LiCa2ICl4 [P-1, triclinic] | DFT (r2SCAN) | volume per atom: 30.8 Å³/atom
Ca5Y4Ge10 [Amm2] | DFT (r2SCAN) | theoretical band gap: 0.00 eV
Mg4CdTe5 [P3m1], (11-20) surface | the study of adsorption in HSE06+D4 (starting from r²SCAN+rVV10's structures) | ΔE_O* (HSE06+D4): 1.06 eV | ΔE_S* (HSE06+D4): 0.29 eV | HSE06+D4 adsorption energy difference (O minus S): 0.77 eV
lithium aluminum telluride (LiAl2Te4) [P-3m1, trigonal] | r²SCAN+rVV10 | bulk modulus K: 27 GPa
Pt-Cu-Al compound Pt2CuAl [P4/mmm, tetragonal], (112)-oriented surface | DFT (r2SCAN) | vacuum work function: 4.77 eV
WSi [P4/nmm] | DFT (r2SCAN) | bulk modulus K: 257 GPa
W-Pt compound WPt3 [Cm, monoclinic] | DFT (r2SCAN) | ΔH_f: -0.29 eV per atom
GaMoTe3 [P3] | r²SCAN+D4 | total magnetic moment per atom: 0.00 μB/atom
holmium rhodium arsenide (Ho2Rh12As7) [P-3, trigonal], (02-21)-oriented surface | DFT (r2SCAN) | surface formation energy: 1.45 J m⁻²
NaHoP4O12 [P21/c, monoclinic] | DFT (r2SCAN) | volume per atom: 12.5 Å³/atom
gadolinium titanium oxide (Gd2Ti2O7) [Fd-3m, cubic] | DFT (r2SCAN) | theoretical smallest valence-to-conduction band separation at the same k-point: 3.28 eV [measured: band gap 3.5 eV (cubic pyrochlore)]
BiAlS3 [Cm] | r²SCAN+rVV10 | volume per atom: 23.9 Å³/atom
lanthanum copper gold arsenide (La4CuAu2As8) [P1, triclinic] | DFT (r2SCAN) | total magnetic moment per atom: 0.00 μB/atom
molybdenum rhenium arsenide (MoRe2As7) [Cmce, orthorhombic] | hybrid DFT (HSE06) | theoretical smallest valence-to-conduction band separation at the same k-point: 1.49 eV
Ti6InGa [Pmma] | DFT (r2SCAN) | ΔH_f: -0.26 eV per atom
Bi12AuTa3O28 [P1], (010) surface | DFT (r2SCAN) | surface formation energy: 0.47 J m⁻²